Simulation summary

Within DFT-LDA, BaIr2BAs (I4mm, #107) (under +3.6% shear between [110] and [001]) is found to have a density of states within about 0.2 eV of the Fermi level of 0.278 states/eV per atom, an energy relative to the unstrained cell of 3.796 meV/atom and a shear stress of 1.827 GPa.

ordered Rb0.5K0.5C (P-1, #2) was studied in PET-OMAD-S (machine-learned potential), where its volume equals 26.8 Å³/atom.

C18H10Te4 (P-1, #2) (at 3 gigapascals) was studied in r²SCAN+D3(BJ), where its volume equals 11.1 Å³/atom.

Within MS-PBEl, Fe5Ga7 (I4mm) is found to have a density of states within about 0.4 eV of the Fermi level of 0.553 states/eV per atom, a spin polarisation near the Fermi level of -36.35 % and a largest spin moment on one atom of 2.217 μB.

Within r2SCAN meta-GGA, LiGaC4N4 (P-43m, #215) is found to have a mean electron mass of 2.21 m_e.

Fe4CoPd3B4 (Amm2) was studied in r2SCAN meta-GGA, where its density equals 8.694 g/cm³, its mean distance to the nearest neighbour equals 2.125 Å, its lattice constant a equals 7.475 Å, its lattice constant b equals 4.431 Å, its lattice constant c equals 7.436 Å and its mean distance from the Pd site to its 15 nearest neighbours equals 2.610 Å.

C12H20CoN2O12 (C2/m, #12) (at 2 gigapascals) was studied in rVV10, where its lattice constant a equals 11.40 Å, its lattice constant b equals 9.552 Å, its lattice constant c equals 7.320 Å, its density equals 1.847 g/cm³, its mean distance to the nearest neighbour equals 1.127 Å and its shortest distance from C to its first shell of neighbours equals 1.085 Å.

Within GGA-PBEsol, NiAl (R-3m, #166) is found to have a density of states within about 0.2 eV of the Fermi level of 0.395 states/eV per atom, a mean Fermi velocity of 6.369 10⁵ m/s and an energy relative to the CsCl type structure of 261.6 meV/atom.

Within r2SCAN meta-GGA, ordered SrZn2Ge0.5Si1.5 (P-4m2, #115) (-1% biaxial strain parallel to (001)) is found to have a density of states within about 0.2 eV of the Fermi level of 0.180 states/eV per atom, an energy relative to the unstrained cell of 1.743 meV/atom and a mean in-plane stress, positive in tension of -1.512 GPa.

Within SevenNet-l3i5 (machine-learned potential), Hf3PAs (Cmcm) (remark: doubtful: it relaxed to a cell whose proportions differ from the given one's by over 8%) is found to have a bulk modulus of 117 GPa.

Within r2SCAN meta-GGA, Sr2GaSe4 (P21/c) is found to have a hole mass (harmonic mean over directions) of 1.728 m_e, a shear modulus (Hill average) of 17.48 GPa, a Young's modulus (Hill average) of 45.01 GPa, a Poisson's ratio (Hill average) of 0.287 and a longitudinal speed of sound in a polycrystal of 3.506 km/s.

As2S2Se (R-3m, #166) (at the lattice parameters of Sc2S2Se) was studied in rev-vdW-DF2, where its bulk modulus equals 31 GPa.

Within rev-vdW-DF2, CuInI4 (C2/m, #12) is found to have a volume of 33.5 Å³/atom.

CsLiZrF6 (P312, #149) was studied in PET-MAD-S 1.6 (machine-learned potential) (remark: without LO-TO splitting), where its top optical phonon equals 570 cm-1.

Within LDA+U, monoclinic FeNbO4 (P2/c, #13) ((001) biaxial strain, ε_∥ = +2%, ε_⊥ = 0) is found to have a largest spin moment on one atom of 4.215 μB.

BaLaFeRuO6 (I-4) was studied in r2SCAN meta-GGA, where its lattice constant a equals 5.600 Å, its lattice constant c equals 8.020 Å, its density equals 6.988 g/cm³ and its mean distance to the nearest neighbour equals 2.119 Å.

Ta4RhNi (I422, #97) (at the lattice parameters of Ta4RhSn) was studied in SOGGA11, where its density of states within about 0.2 eV of the Fermi level equals 0.996 states/eV per atom.

Within HSE06 hybrid DFT, CaInSn (P63/mmc, #194) (at 0.5 gigapascals) (remark: doubtful) is found to have a density of states within about 0.2 eV of the Fermi level of 0.266 states/eV per atom.

ordered In0.6Al0.4N (C2/m, #12) was studied in r2SCAN meta-GGA, where its lattice constant a equals 10.48 Å, its lattice constant b equals 3.106 Å, its lattice constant c equals 7.713 Å, its density equals 7.089 g/cm³, its mean distance to the nearest neighbour equals 2.135 Å and its β of the conventional cell equals 119.1 °.

Within r²SCAN+D3(BJ), ZrSn2Se6 (P-31c, #163) is found to have an energy of formation of -0.75 eV/atom.

Within r2SCAN meta-GGA, Rh3Mg2In (P4/mmm, #123) is found to have a density of 8.522 g/cm³, a mean distance to the nearest neighbour of 2.703 Å, a lattice constant a of 3.138 Å, a lattice constant c of 9.343 Å and a mean distance from the Mg site to its 14 nearest neighbours of 2.881 Å.

ordered Rb2Na0.5Li0.5BP2 (Cm, #8) (at the lattice parameters of K4NaLiB2P4) was studied in r2SCAN meta-GGA, where its computed smallest direct gap equals 2.327 eV.

Within GGA-PBEsol, beta-tridymite SiO2 (P63/mmc, #194) (under +1.5% shear between [11-20] and [0001]) is found to have an energy relative to the unstrained cell of 0.517 meV/atom and a shear stress of 0.658 GPa.

Within GFN1-xTB (tight binding), BN (Fmm2, #42) (under +3% shear between [100] and [010]) (remark: doubtful) is found to have a hole mass (harmonic mean over directions) of 1.361 m_e.